Crystal, Symmetry, Theory, Remark, ω_max(Γ) [cm^-1]
Ir2CuAl4, R-3m, MACE-MPA-0 (machine-learned potential), without LO-TO splitting, 336